crystal & symmetry & system & theory & result \\
\hline
ordered Mg$_{0.4}$Cd$_{0.4}$Hg$_{0.2}$Se$_{0.2}$Te$_{0.8}$ & Cm & -1% biaxial strain in the (010) plane & hybrid DFT (HSE06) & maximum first-shell Mg–neighbour separation r$_{max}$ 2.793 Å; strain perpendicular to the (010) plane 0.921 % \\
LaAg$_{2}$Al$_{3}$ & P6/mmm & on the lattice of LaPd2Al3 & DFT (r2SCAN) & DOS within ~0.2 eV of E$_{F}$ 0.246 states/eV per atom; direction-averaged Drude plasma frequency 4.431 eV; ħω_p,ab 4.605 eV; free-carrier plasma energy in the c direction 4.061 eV; direction-averaged resistivity scaling figure of merit (ρ$_{0λ}$) 19.06 10⁻¹⁶ Ω m²; basal-plane ρλ 17.32 10⁻¹⁶ Ω m² \\
SrCaAuSb & F$\bar{4}$3m & - & N12 & polycrystalline Poisson's ratio ν (Hill average) 0.239; speed of sound (longitudinal, polycrystalline) 3.425 km s⁻¹; v$_{t}$ (polycrystal) 2.005 km s⁻¹; Debye characteristic temperature from elastic data 219.2 K \\
NaInZrF6 & P312 & - & DFT (r2SCAN) & cell volume per atom 18.4 Å3/atom \\
Hf$_{4}$RhPd & P4/mmm & - & DFT (r2SCAN) & density 13.49 g/cm³; avg. NN distance r$_{NN}$ 2.851 Å; lattice parameter a 3.250 Å; unit cell dimension c 10.76 Å; average nearest-neighbor distance at the 12-coordinate Pd site 2.999 Å \\
LaCuAl & P$\bar{6}$2m & - & SevenNet-0 (machine-learned potential) & lowest optical-branch frequency at the BZ center (negative for an imaginary mode) 56.24 cm-1 \\
ordered Mg$_{2}$Ge$_{0.5}$Si$_{0.5}$O$_{4}$ & P3m1 & - & RS-DDH & calculated smallest valence-to-conduction band gap at the same k-point 7.590 eV \\
OsTlCl$_{6}$ & R$\bar{3}$m & - & DFT (r2SCAN) & magnetization M 0.00 μB per atom \\